r2SCAN+D3(BJ) gives tetragonal AuGaPPd₄ (space group P4/mmm, #123) (remark: doubtful) an average DOS within approximately ±0.2 eV of the Fermi level of 0.360 states/eV per atom.

HISS predicts that trigonal Ag₂In₂LaMg (space group P3̄m1, #164) (on the lattice of SrMgAg2In2) has an average DOS within approximately ±0.2 eV of the Fermi level of 0.505 states/eV per atom.

HISS+SOC predicts that BaPtCu4 (space group P-6m2) has an average DOS within approximately ±0.2 eV of the Fermi level of 0.262 states/eV per atom.

r2SCAN gives tetragonal AlTa₂W (space group P4/mmm, #123) an average DOS within approximately ±0.2 eV of the Fermi level of 0.497 states/eV per atom, a ⟨vF⟩ of 3.868 10⁵ m/s, a Drude ħω_p (rms average over x, y and z) of 3.582 eV, an ab-plane unscreened plasma frequency of 3.969 eV, an intraband plasma energy for polarisation parallel to the c axis of 2.644 eV and a direction-averaged ρλ of 17.97 10⁻¹⁶ Ω m².

HSE03 predicts that tetragonal BaP₂RhRu (space group I4̄m2, #119) has an average DOS within approximately ±0.2 eV of the Fermi level of 0.292 states/eV per atom.

mBEEF predicts that tetragonal Cu₃SnTe₄ (space group I4̄2m, #121) has an average DOS within approximately ±0.2 eV of the Fermi level of 0.428 states/eV per atom.

r2SCAN gives trigonal Au₃Ca₂ (space group P3̄m1, #164) an average DOS within approximately ±0.2 eV of the Fermi level of 0.295 states/eV per atom, a Drude ħω_p (rms average over x, y and z) of 4.178 eV, an ab-plane unscreened plasma frequency of 3.955 eV, an intraband plasma energy for polarisation parallel to the c axis of 4.592 eV, a direction-averaged ρλ of 21.20 10⁻¹⁶ Ω m² and a basal-plane ρλ of 23.75 10⁻¹⁶ Ω m².

r2SCAN gives cubic Au₃NPd (space group Pm3̄m, #221) an average DOS within approximately ±0.2 eV of the Fermi level of 0.148 states/eV per atom, a Drude ħω_p (rms average over x, y and z) of 2.316 eV and a direction-averaged ρλ of 44.54 10⁻¹⁶ Ω m².

SCAN predicts that cubic Ba₃Ca (space group Fm3̄m, #225) has an average DOS within approximately ±0.2 eV of the Fermi level of 1.582 states/eV per atom and a ⟨vF⟩ of 2.049 10⁵ m/s.

PBEsol predicts that Mg2Rh3In (space group Cmmm) (-2.25% uniaxial strain along [100], other dimensions held) has an average DOS within approximately ±0.2 eV of the Fermi level of 0.395 states/eV per atom, a strain energy of 6.383 meV atom⁻¹ and a σ_uniaxial (tensile > 0) of -6.202 GPa.

vdW-DF2 gives hexagonal Ag₅Sr (space group P6/mmm, #191) (on the lattice of SrMg5) an average DOS within approximately ±0.2 eV of the Fermi level of 0.426 states/eV per atom.

PBEsol predicts that tetragonal Ag₄LaZn₂ (space group I4/mmm, #139) has an average DOS within approximately ±0.2 eV of the Fermi level of 0.471 states/eV per atom, a modulus of rigidity (Hill average) of 27.63 GPa, a VRH Young's modulus of 75.46 GPa, an elastic constant C11 of 131.0 GPa, an elastic constant C12 of 88.45 GPa and an elastic constant C13 of 57.37 GPa.

PBEsol predicts that rhombohedral P₂ScTa (space group R3̄m, #166) (on the lattice of ScZrP2) has an average DOS within approximately ±0.2 eV of the Fermi level of 0.396 states/eV per atom, a ⟨vF⟩ of 4.982 10⁵ m/s, a Drude ħω_p (rms average over x, y and z) of 4.111 eV, an ab-plane unscreened plasma frequency of 4.367 eV, an intraband plasma energy for polarisation parallel to the c axis of 3.545 eV and a direction-averaged ρλ of 16.24 10⁻¹⁶ Ω m².

PBEsol gives tetragonal FeHgPt₂ (space group P4/mmm, #123) (on the lattice of FePt2Zn) an average DOS within approximately ±0.2 eV of the Fermi level of 0.533 states/eV per atom, a ⟨vF⟩ of 5.301 10⁵ m/s, a near-EF spin polarization of -43.95 % and a max. atomic spin moment ms of 2.834 μ_B.

HLE17 predicts that VSi4C5 (space group P3m1) has an average DOS within approximately ±0.2 eV of the Fermi level of 0.123 states/eV per atom, a near-EF spin polarization of 100 % and a max. atomic spin moment ms of 1.236 μ_B.

PBEsol+D3(BJ) gives monoclinic AlIn₂MgSr₂ (space group Cm, #8) (+2.25% uniaxial strain along [010], other dimensions held) an average DOS within approximately ±0.2 eV of the Fermi level of 0.441 states/eV per atom.

TPSS predicts that rhombohedral Sc₂SiTe (space group R3̄m, #166) has an average DOS within approximately ±0.2 eV of the Fermi level of 0.195 states/eV per atom and a ⟨vF⟩ of 5.628 10⁵ m/s.

PBEsol gives hexagonal AsMo (space group P6̄m2, #187) (-1% uniaxial strain along [0001]) an average DOS within approximately ±0.2 eV of the Fermi level of 0.465 states/eV per atom, a ⟨vF⟩ of 5.363 10⁵ m/s, a Drude ħω_p (rms average over x, y and z) of 4.998 eV, an ab-plane unscreened plasma frequency of 4.763 eV, an intraband plasma energy for polarisation parallel to the c axis of 5.440 eV and a direction-averaged ρλ of 12.09 10⁻¹⁶ Ω m².

r2SCAN gives tetragonal Ag₂CuMo₂ (space group I4mm, #107) (+2.4% uniaxial strain along [001]) an average DOS within approximately ±0.2 eV of the Fermi level of 0.675 states/eV per atom, a strain energy of 2.947 meV atom⁻¹ and a σ_uniaxial (tensile > 0) of 2.685 GPa.

HSE06 gives Ca2RhPt3 (space group R-3m) (+4.5% shear strain between [1-100] and [0001]) an average DOS within approximately ±0.2 eV of the Fermi level of 0.313 states/eV per atom, a strain energy of 7.428 meV atom⁻¹ and a shear stress τ of 2.879 GPa.

optPBE-vdW predicts that tetragonal AgCu₂I₄ (space group P4̄2m, #111) (-2.4% biaxial strain in the (001) plane) (remark: doubtful: the average over energy may be far from the value at the Fermi level itself, and can even change the other way) has an average DOS within approximately ±0.2 eV of the Fermi level of 0.759 states/eV per atom.

r2SCAN+rVV10 gives monoclinic Cl₄OOsTl (space group C2/m, #12) (+3% biaxial strain in the (100) plane) an average DOS within approximately ±0.2 eV of the Fermi level of 0.513 states/eV per atom, a strain energy of 19.70 meV atom⁻¹ and an average in-plane stress (tensile positive) of 4.536 GPa.

HSE06 gives tetragonal Ag₃Ni (space group I4/mmm, #139) an average DOS within approximately ±0.2 eV of the Fermi level of 0.305 states/eV per atom and a ⟨vF⟩ of 9.406 10⁵ m/s.

PBEsol predicts that La2NiZn (space group Amm2) (+3% biaxial strain in the (001) plane) has an average DOS within approximately ±0.2 eV of the Fermi level of 1.034 states/eV per atom, a ⟨vF⟩ of 2.346 10⁵ m/s, a strain energy of 7.602 meV atom⁻¹ and an average in-plane stress (tensile positive) of 1.775 GPa.